Computed values

crystal; symmetry; case; theory; remark; result
Pb2 Y1; P6/mmm; -; r²SCAN; -; net magnetization 0.00 μ_B/atom
CaTa4O11; P6322; -; r²SCAN; -; static relative permittivity εr screening a point charge 36.9
Ca1 Ce2 P3; P-3m1; -; r²SCAN; -; "shear modulus G 44 GPa; modulus of elasticity 110 GPa"
Ag1 Au2 Cu1; P4/mmm; -; r²SCAN; -; "shear modulus G 28 GPa; modulus of elasticity 79 GPa"
Al1 Ga1 O4 Zn1; Cmcm; -; r²SCAN; -; "shear modulus G 77 GPa; modulus of elasticity 203 GPa"
CaZn2AlSi; I4mm; (112) surface; r²SCAN; -; r2SCAN-calculated energy of nondissociative adsorption of CH4 -0.11 eV
ScMoO4; Pbcn; -; r²SCAN; -; "mass density 4.94 g/cm^3; energy above the convex hull of competing phases 49 meV/atom; cohesive energy per atom 6.30 eV/atom"
As4 Ga3 Ge1; I-42m; -; r2SCAN+rVV10; -; "shear modulus G 11 GPa; modulus of elasticity 32 GPa"
Cu1 In3 P2 Te2; Cmm2; -; r²SCAN; -; "mass density 5.39 g/cm^3; energy above the convex hull of competing phases 30 meV/atom; cohesive energy per atom 3.14 eV/atom"
Ba3 In1 O9 Ru2; P6_3/mmc; -; r²SCAN; -; net magnetization 0.00 μ_B/atom
Bi1 Cl4 Cs1; Cmc2_1; -; r2SCAN+rVV10; -; ΔEf -1.64 eV/atom
ordered BiSbTe1.5Se1.5; R3m; -; HSE06; -; calculated Eg^dir 0.54 eV
ordered Sn0.5Ge0.5Se; Pmc2_1; -; r2SCAN+rVV10; -; atomic volume 25.3 Å³/atom
orthorhombic bismuth(III) selenide(100) surface; Pnma; -; r2SCAN+D4; -; E_vac − E_VBM 5.54 eV
Bi1 In2 Se1; R-3m; -; r2SCAN+rVV10; -; atomic volume 27.3 Å³/atom
Ni3 Ru1 Si2(102) surface; Pmc2_1; -; RPBE; -; H adsorption energy (RPBE) -0.57 eV
In1 Te4 Zr2(001) surface; P2/m; -; RPBE; relaxed again to a volume 8% larger than its try's; H adsorption energy (RPBE) 0.93 eV
Ag1 As2; P2_1/c; -; r²SCAN; -; net magnetization 0.00 μ_B/atom
O32 Si7 Sr16 W1; P1; -; r2SCAN0; -; atomic volume 14.1 Å³/atom
C3 O1 Ti4; R-3m; -; r²SCAN; -; "shear modulus G 163 GPa; modulus of elasticity 400 GPa"
Mo15 N16; Cm; -; r²SCAN; -; "mass density 8.71 g/cm^3; cohesive energy per atom 5.70 eV/atom; electronic DOS g(EF) 0.31 per eV per atom"
LaCuTeS; P21/c; -; HSE06; -; "calculated Eg^dir 1.06 eV; calculated band-gap energy (incl. SOC) 0.87 eV"
Ca7MgZr12O32; Cm; -; r²SCAN; -; net magnetization 0.00 μ_B/atom
Pd3Te4; C2/m; -; r²SCAN; -; "shear modulus G 24 GPa; modulus of elasticity 66 GPa"
Al14 Ca11 O32; C2; -; r²SCAN; no self-trapped carrier was found; self-trapping energy of the electron polaron 0.00 eV
ordered Bi2Te0.5S2.5; C2/m; -; r2SCAN+rVV10; -; ΔEf -0.29 eV/atom
spinel titanium disulfide; -; -; r²SCAN; -; net magnetization 0.00 μ_B/atom
ScMnPt2; Pmmm; -; r²SCAN; -; "maximum magnetic moment on an individual atom 4.18 Bohr magnetons; μ0M 0.00 T; magnitude of the spin polarisation of the Fermi-level density of states 0.00 %; magnetic energy difference ΔE = E_other − EFM (lowest-energy other order) -7 meV per magnetic atom"
Al1 B1 Be1(111) surface; F-43m; -; the study of adsorption in BEEF-vdW (on RPBE's structures); -; "Bayesian error estimate σ for the adsorption energy of hydrogen (BEEF-vdW) 0.13 eV; Bayesian error estimate for the CO adsorption energy (BEEF-vdW) 0.21 eV; BEEF-vdW ensemble uncertainty in the adsorption energy difference between H and CO 0.23 eV"
barium cobalt niobate; P-3m1; -; r2SCAN+U; -; ΔEf -3.06 eV/atom
Cu1 Ga1 S1 Se1; I2_12_12_1; Bi substitutional on Se; the study of a defect (r2SCAN, against HSE06's band edges); -; E_form (mid-gap Fermi level, growth conditions favoring the defect) 1.61 eV
Bi2 O4 Sr1; C2/m; -; HSE06+D3; -; ΔEf -1.75 eV/atom